formula & symmetry & case & theory & remark & result \\
\hline
tetragonal SrCa$_2$CuN & No. 123 & - & r2SCAN & - & DOS within ~0.2 eV of E$_F$ 0.561 states/eV per atom; ħω_p (directional average) 3.344 eV; basal-plane Drude plasma energy ħω_p 3.303 eV; free-carrier plasma energy in the c direction 3.425 eV; product of resistivity and electron mean free path, averaged over directions 21.33 10⁻¹⁶ Ω m²; ρλ figure of merit for basal-plane transport 21.97 10⁻¹⁶ Ω m² \\
tetragonal MgVGe & No. 129 & - & r2SCAN & - & DOS within ~0.2 eV of E$_F$ 0.528 states/eV per atom \\
tetragonal Y$_4$P$_3$Se & No. 139 & - & HSE06 & - & DOS within ~0.2 eV of E$_F$ 0.181 states/eV per atom \\
trigonal Ga$_3$NPAs & No. 156 & at 5 GPa & rev-vdW-DF2 & - & DOS within ~0.2 eV of E$_F$ 0.087 states/eV per atom \\
tetragonal MnGaSi & No. 139 & (001) biaxial strain, ε$_∥$ = +2%, ε$_⊥$ = 0 & WC & - & DOS within ~0.2 eV of E$_F$ 0.581 states/eV per atom \\
HfPtNiIn & F-43m & - & r2SCAN & - & DOS within ~0.2 eV of E$_F$ 0.594 states/eV per atom; average v$_F$ 4.820 10⁵ m/s \\
Sc3NiCu2 & P4/mmm & - & r2SCAN & - & DOS within ~0.2 eV of E$_F$ 0.671 states/eV per atom; ħω_p (directional average) 5.208 eV; basal-plane Drude plasma energy ħω_p 5.678 eV; free-carrier plasma energy in the c direction 4.111 eV; product of resistivity and electron mean free path, averaged over directions 9.405 10⁻¹⁶ Ω m²; ρλ figure of merit for basal-plane transport 8.334 10⁻¹⁶ Ω m² \\
TiTaNbMo3 & Cmm2 & - & HSE03 & - & DOS within ~0.2 eV of E$_F$ 0.802 states/eV per atom \\
hexagonal Ti$_4$AuZnC$_2$ & No. 187 & - & HISS & doubtful: the average over energy may be far from the value at the Fermi level itself, and can even change the other way & DOS within ~0.2 eV of E$_F$ 0.444 states/eV per atom \\
tetragonal CoCuAl & No. 129 & - & optB88-vdW & - & DOS within ~0.2 eV of E$_F$ 0.752 states/eV per atom; spin polarization near E$_F$ -55.32 %; largest atomic spin magnetic moment 1.273 μ_B \\
orthorhombic Sr$_2$GaSi$_3$ & No. 25 & - & rev-vdW-DF2 & - & DOS within ~0.2 eV of E$_F$ 0.437 states/eV per atom \\
trigonal Sc$_2$Cu$_2$GeSn & No. 156 & - & r2SCAN & - & DOS within ~0.2 eV of E$_F$ 0.165 states/eV per atom; basal-plane Drude plasma energy ħω_p 2.142 eV; product of resistivity and electron mean free path, averaged over directions 62.97 10⁻¹⁶ Ω m²; ρλ figure of merit for basal-plane transport 50.69 10⁻¹⁶ Ω m² \\
orthorhombic Sc$_2$NiAs & No. 38 & (001)-plane biaxial strain: -3% & HSE06 & - & DOS within ~0.2 eV of E$_F$ 0.367 states/eV per atom; average v$_F$ 4.235 10⁵ m/s; E(ε) − E(0) 22.74 meV per atom; mean biaxial stress (tension positive) -7.272 GPa \\
tetragonal Lu$_2$PdAg & No. 123 & in the Y$_2$PdAg lattice & MS1 & - & DOS within ~0.2 eV of E$_F$ 0.649 states/eV per atom \\
hexagonal close-packed magnesium & - & uniaxial [11$\bar{2}$0] strain of -1.2% & WC & - & DOS within ~0.2 eV of E$_F$ 0.406 states/eV per atom; average v$_F$ 9.229 10⁵ m/s; ħω_p (directional average) 7.776 eV; product of resistivity and electron mean free path, averaged over directions 9.573 10⁻¹⁶ Ω m²; E(ε) − E(0) 0.576 meV per atom; applied uniaxial stress (σ > 0 for tension) -0.683 GPa \\
BaPd2Ga & R-3m & - & r2SCAN & - & DOS within ~0.2 eV of E$_F$ 0.456 states/eV per atom; average v$_F$ 5.418 10⁵ m/s; ħω_p (directional average) 4.787 eV; basal-plane Drude plasma energy ħω_p 5.651 eV; product of resistivity and electron mean free path, averaged over directions 14.37 10⁻¹⁶ Ω m²; ρλ figure of merit for basal-plane transport 10.58 10⁻¹⁶ Ω m² \\
rhombohedral Ga$_5$N$_2$P$_2$Sb & No. 160 & - & HSEsol & doubtful & DOS within ~0.2 eV of E$_F$ 0.130 states/eV per atom \\
CuSiAsSe & R3m & on the lattice of CuSiAsS & PBEsol & - & DOS within ~0.2 eV of E$_F$ 0.126 states/eV per atom \\
cubic Hf$_3$VN & No. 221 & in the Hf$_3$TiN lattice & r2SCAN+SOC & - & DOS within ~0.2 eV of E$_F$ 0.768 states/eV per atom; largest atomic spin magnetic moment 1.698 μ_B; maximum absolute local orbital moment 0.106 μ_B \\
tetragonal Ag$_2$Ru$_5$ & No. 139 & in the Ag$_2$Cu$_5$ lattice & r2SCAN & - & DOS within ~0.2 eV of E$_F$ 0.886 states/eV per atom \\
cubic TiPtCuAl & No. 216 & in the TiNiCuAl lattice & BLYP & - & DOS within ~0.2 eV of E$_F$ 0.400 states/eV per atom; average v$_F$ 2.677 10⁵ m/s \\
cubic Au$_2$Si & No. 225 & - & r2SCAN & - & DOS within ~0.2 eV of E$_F$ 0.345 states/eV per atom; average v$_F$ 12.21 10⁵ m/s \\
cubic WRu$_2$Zn & No. 225 & at 7.5 GPa & HSE06 & - & DOS within ~0.2 eV of E$_F$ 0.067 states/eV per atom \\
tetragonal HfAlC$_2$ & No. 123 & +2.4% axial strain along [001] at fixed cross-section & MS0 & - & DOS within ~0.2 eV of E$_F$ 0.574 states/eV per atom; average v$_F$ 4.574 10⁵ m/s; E(ε) − E(0) 5.820 meV per atom; applied uniaxial stress (σ > 0 for tension) 7.107 GPa \\